Simulation summary

With EAM (force field), we obtain for NiCo2Fe5 (space group I4/mmm) (+1% (001) biaxial strain) a strain energy of 0.945 meV/atom and a mean in-plane normal stress in the tension-positive convention of 1.331 GPa.
Calculations on cubic Mn3Ga (space group Fm-3m) (+2% biaxial strain in the (111) plane) with DFT-LDA yield a strain energy of 10.94 meV/atom and a mean in-plane normal stress in the tension-positive convention of 7.979 GPa.
With HSE, we obtain for AlCu2AuMg4 (space group C2/m) (+1.5% shear, axes [100] and [010]) (remark: doubtful) a strain energy of 0.466 meV/atom and a shearing stress of 0.558 GPa.
Calculations on NaBaTiBiO6 (space group F-43m) (+1% biaxial strain in the (001) plane) with HSE yield a strain energy of 2.469 meV/atom and a mean in-plane normal stress in the tension-positive convention of 3.208 GPa.
Calculations on C20H16Br2 (space group P-1) (-1.5% (001) biaxial strain) with r2SCAN+D3(BJ) yield a strain energy of 0.286 meV/atom and a mean in-plane normal stress in the tension-positive convention of -0.341 GPa.
Calculations on InCuBa2O3S (space group P4/nmm) (+4.5% shear, axes [110] and [001]) with r²SCAN (remark: doubtful: the cells may differ in a second way, such as a distortion that only some of them made, so their differences needn't come from the stated change) yield a strain energy of 5.052 meV/atom.
With GGA-PBEsol, we obtain for CuAu (space group Pm-3m) (+2.4% (001) biaxial strain) (remark: doubtful: the k-mesh, or the interpolation on it, may be too coarse) a strain energy of -1.078 meV/atom.
Calculations on MoW4Ta2 (space group R-3m) (+2.4% strain applied along the [0001] axis) with EAM (force field) yield a strain energy of 8.883 meV/atom and a stress along the uniaxial loading direction (positive for tension) of 7.119 GPa.
With rev-vdW-DF2, we obtain for Sn3HfS6Se2 (space group P3m1) (+3% biaxial strain in (10-10), no Poisson relaxation) a strain energy of 9.907 meV/atom and a mean in-plane normal stress in the tension-positive convention of 2.171 GPa.
With EAM (force field), we obtain for AlCu3Ag4 (space group I4/mmm) (+1.2% strain applied along the [001] axis) a strain energy of 0.364 meV/atom and a stress along the uniaxial loading direction (positive for tension) of 0.650 GPa.
With N12, we obtain for Bi3As5Te6 (space group Pm) (-1% (001) biaxial strain) a strain energy of 1.214 meV/atom and a mean in-plane normal stress in the tension-positive convention of -0.628 GPa.
With PET-OMat-S+D3(BJ) (machine-learned potential), we obtain for SO3 (space group P21/c) (+1% (001) biaxial strain) a strain energy of 0.422 meV/atom and a mean in-plane normal stress in the tension-positive convention of 0.490 GPa.